Calculated properties

At the r2SCAN, with faces that a learned potential relaxed and DFT didn't level, La$_{5}$Pb$_{3}$O [I4/mcm] (face: (0 0 1)) shows a formation energy of a 5 nm particle, from slabs that a learned potential relaxed and DFT didn't of -1.122 eV per atom.
At the r2SCAN meta-GGA level, the (011) surface of Ca3Sc8ThO16 [Pmn21] shows a surface energy of 1.23 J/m².
According to r2SCAN meta-GGA, Rh$_{3}$GaSb [Pnma] has a net magnetic moment of 0.00 μB per atom.
According to HSE06+D3, In3O2(OH)4F [P21/m] has a calculated band gap of 4.10 eV.
According to r2SCAN+rVV10, a Cs$_{2}$BaO$_{2}$(0001) slab [R$\bar{3}$m] has a surface energy of 0.11 J/m².
At the r2SCAN+rVV10 level, RhTl [P6/mmm] shows a density of 12.49 g/cm³, an energy above competing phases of 20 meV/atom, a cohesive energy of 4.06 eV/atom and a states at Fermi level of 0.47 per eV per atom.
At the HSE06 hybrid DFT level, InAs$_{2}$O$_{6}$ [P2$_{1}$/c] shows a net magnetic moment of 0.00 μB per atom.
Measurements on WP (Pnma) find a density of 12.3 g/cm³ (MnP-type). At the r2SCAN meta-GGA level, MnP-type WP shows a density of 12.27 g/cm³, a cohesive energy of 6.07 eV/atom and a states at Fermi level of 0.37 per eV per atom.
At the DFT (PBEsol) level, Ni$_{3}$Ge$_{2}$Si [P2$_{1}$/c] shows a shear modulus of 73 GPa and a Young's modulus of 190 GPa.
According to r2SCAN+rVV10, a BaAu$_{2}$O$_{2}$(001) slab [I4$_{1}$/amd] has a surface energy of 0.90 J/m².
According to r2SCAN meta-GGA, Rb$_{2}$MgZn$_{2}$Si$_{2}$H$_{10}$ [C2/c] has a density of 2.46 g/cm³, an energy above competing phases of 21 meV/atom and a cohesive energy of 2.45 eV/atom.
At the r2SCAN meta-GGA level, Zr4Ge3Si5 [I-4m2] shows a net magnetic moment of 0.00 μB per atom.
At the r2SCAN+rVV10 level, LiZnI$_{3}$ [P1] shows a density of 4.34 g/cm³, an energy above competing phases of 44 meV/atom and a cohesive energy of 2.44 eV/atom.
According to r2SCAN meta-GGA, V2Pt2C [P-3m1] (no spin) has a formation energy of -0.57 eV per atom.
At the LAK level, ordered Sr$_{2}$Ge$_{0.5}$Si$_{0.5}$ [R$\bar{3}$m] shows a formation energy of -0.45 eV per atom.
According to r2SCAN meta-GGA, a Ca$_{2}$Ag$_{17}$(21$\bar{3}$1) slab [R$\bar{3}$m] has a surface energy of 0.90 J/m².